## trigonal HfNbPtS6 (space group P3m1), +2% axial strain along [11-20] at fixed cross-section
LDA results
electronic density of states near the Fermi level (within about 0.2 eV): 0.291 states/eV per atom